the (101) orthorhombic VCoSi surface [Pnma, no. 62] was studied in r2SCAN meta-GGA, where its surface energy γ equals 2.7 J/m2.

the (100) monoclinic Na2Mn2GaTe5 surface [C2, no. 5] was studied in r2SCAN meta-GGA, where its surface energy γ equals 0.2 J/m2.

the (10-14) rhombohedral NaMoO2 surface [R-3m, no. 166] was studied in r2SCAN meta-GGA, where its surface energy γ equals 0.2 J/m2.

The (211) surface of SnSe2 [Pa-3] was studied in r²SCAN+rVV10, where its surface energy γ equals 0.2 J/m2.

Within r2SCAN meta-GGA, the (110) surface of Mg3MoN4 [Fmm2] is found to have a surface energy γ of 1.7 J/m2.

Within DFT (PBEsol), the (115) orthorhombic V7Tc7Ni3Al4B14 surface [Amm2, no. 38] (NM calculation) is found to have a surface energy γ of 2.6 J/m2.

the (120) orthorhombic Li2HgSnTe4 surface [Pmn21, no. 31] was studied in r²SCAN+rVV10, where its surface energy γ equals 0.3 J/m2.

Experimentally, Fe2O3 (haematite, R-3c) has a mean surface energy of 1.357 J/m² (surface free energy in vacuo). The (211) surface of Rh2O3(II)-type Fe2O3 [Pbcn] was studied in r2SCAN meta-GGA, where its surface energy γ equals 1.1 J/m2.

Within r²SCAN+rVV10, the (0001) 1T-CoS2 surface (NM calculation) is found to have a surface energy γ of 0.4 J/m2.

Within r2SCAN meta-GGA, the (001) triclinic Sr2Ca2MnTiGe2O12 surface [P1, no. 1] is found to have a surface energy γ of 1.3 J/m2.

When Si3N4 (phase not stated) is measured, the mean surface energy is 1.8 J/m² (clean powder). the (101) orthorhombic Si3N4 surface [Pmn21, no. 31] was studied in r2SCAN meta-GGA, where its surface energy γ equals 2.5 J/m2.

Within r2SCAN meta-GGA, the (105) tetragonal YFe2Ge2 surface [I4/mmm, no. 139] is found to have a surface energy γ of 1.4 J/m2.

the (100) tetragonal Tb2CdGe2 surface [P4/mbm, no. 127] was studied in r2SCAN meta-GGA, where its surface energy γ equals 1.2 J/m2.

Within r2SCAN meta-GGA, the (20-23) hexagonal MnFe5 surface [P63mc, no. 186] is found to have a surface energy γ of 2.1 J/m2.

Within r2SCAN meta-GGA, the (11-20) trigonal V2Mn3Ga surface [P-3m1, no. 164] is found to have a surface energy γ of 1.9 J/m2.

Within r2SCAN meta-GGA, the (011) orthorhombic Sc2Pd3PtGa2 surface [Pmc21, no. 26] is found to have a surface energy γ of 1.4 J/m2.